Calculated properties

Within SCAN, InAl2N3 (P3m1) is found to have a computed widest band gap in the vicinity of the Fermi level of 1.336 eV and a computed ε(lowest unoccupied) − ε(highest occupied) of 1.336 eV.